tetragonal Sr₂CuPd₃P₄ (P4̄m2), (001) biaxial strain, ε = +3%; r2SCAN meta-GGA; lattice parameter a: 4.411 Å; unit-cell edge length c: 9.490 Å; mass per unit volume: 6.133 g/cm^3; mean nearest-neighbour distance: 2.624 Å; shortest center-to-vertex distance in the P coordination polyhedron: 2.447 Å; distance from P to its farthest first-shell neighbor: 2.511 Å
cubic perovskite AgTaO₃; DFT-LDA; incompressibility: 241 GPa
rhombohedral Pb₅STe₄ (R3̄m), (112̄0) biaxial strain, ε = +1.5%; GGA-PBEsol; cell volume per atom: 32.3 A^3/atom
tetragonal U₂N₂Te (I4/mmm), [100]–[001] shear strain: +1.8%; BEEF-vdW; density of states N(E) averaged over approximately EF ± 0.2 eV: 1.196 states/eV per atom; electron spin polarization in an energy window around EF: 99.91 %; maximum site-projected spin moment: 1.952 μB
AgCuAu2Sn2 (Immm), +1% uniaxial strain along [100]; GGA-PBEsol; cell volume per atom: 18.8 A^3/atom
Cu2MnTiS4 (Fmm2); GGA-PBEsol; cell volume per atom: 18.4 A^3/atom
monoclinic Ga₄Al₃InAs₆Sb₂ (Cm); GGA-PBEsol; computed lowest direct band-gap energy E_dir: 0.234 eV
rhombohedral Mn₂V₃AlS₈ (R3̄m); GGA-PBEsol; computed E_gap: 0.00 eV
orthorhombic SnPtSe₄ (Imma); GGA-PBEsol; cell volume per atom: 25.0 A^3/atom
hexagonal Ni₅Cu (P6̄m2); r2SCAN meta-GGA; incompressibility: 194 GPa
tetragonal Pt₉AuSn₂ (P4/mmm); GGA-PBEsol; incompressibility: 237 GPa
double perovskite Ba2NiMoO6 (Fm-3m); PBEsol+DMFT; computed E_gap: 2.02 eV
tetragonal Ru₂PtNiAl₄ (P4mm); HSE06 hybrid DFT; cell volume per atom: 13.1 A^3/atom
orthorhombic GaB₂N₂P (Fmm2); rev-vdW-DF2; electron band mass: 0.37 mₑ
MnPd2 (Cmcm); HSE06 hybrid DFT (remark: not the ground state); cell volume per atom: 15.4 A^3/atom
Sn2Ge2SeTe3 (Pm); r²SCAN+rVV10; hole eff. mass (directional harmonic avg.): 0.328 mₑ
trigonal MoW₃Se₇Te (P3m1); DFT-LDA; electron band mass: 0.59 mₑ
triclinic CrPtF₆ (P1̄), magnetic moments reversed on every other (010) plane; HSE06 hybrid DFT; computed E_gap: 2.98 eV
monoclinic Zr₃Pt₂Si₄ (C2/m), (010) biaxial strain, ε = -0.75%; r2SCAN meta-GGA; computed E_gap: 0.00 eV
SrYAgSe3 (Cmcm); GGA-PBEsol; hole eff. mass (directional harmonic avg.): 0.361 mₑ
cubic BaSnF₆ (Fm3̄m), (111) biaxial strain, ε = -0.8%; r2SCAN meta-GGA; electron band mass: 0.73 mₑ
monoclinic C₁₂H₂₄MnN₆O₂S₄ (P2₁/c), P = 2 GPa; rVV10; lowest zone-centre optic mode frequency (negative when imaginary): 42.69 cm-1
Zr2MoAu (P4/mmm); MACE-MPA-0 (machine-learned potential); GH: 46.84 GPa; polycrystalline Young's modulus (Hill): 125.2 GPa; C11: 216.7 GPa; C12: 97.86 GPa; C13: 95.30 GPa; C33: 156.2 GPa
tetragonal LaPtPb₂Si (I4mm); rev-vdW-DF2; lowest zone-centre optic mode frequency (negative when imaginary): 35.40 cm-1
tetragonal Fe₂NiSi (P4/mmm); GGA-PBEsol; density of states N(E) averaged over approximately EF ± 0.2 eV: 0.664 states/eV per atom; average Fermi velocity: 2.509 10⁵ m/s; electron spin polarization in an energy window around EF: -53.21 %; GH: 61.02 GPa; polycrystalline Young's modulus (Hill): 167.9 GPa; C11: 263.5 GPa
tetragonal Ti₂CrN₃ (I4/mmm); MACE-MPA-0 (machine-learned potential) (remark: without LO-TO splitting); top zone-centre optical mode: 480 cm-1
FeRh2Zn (P4/mmm); GGA-PBEsol; E_f: -0.22 eV per atom
orthorhombic Nb₆Mg₃Ag (Amm2); HSEsol+SOC; density of states N(E) averaged over approximately EF ± 0.2 eV: 0.577 states/eV per atom
orthorhombic AlGaB₄ (Immm); HSE06 hybrid DFT; computed E_gap: 0.00 eV
rhombohedral BaAs₂O₄ (R3̄m); rev-vdW-DF2; hole eff. mass (directional harmonic avg.): 0.880 mₑ
tetragonal SiGe (P4₃22); GGA-PBEsol; E_f: 0.02 eV per atom
trigonal In₂Al₆P₅As₃ (P3m1); HLE17; electron band mass: 0.20 mₑ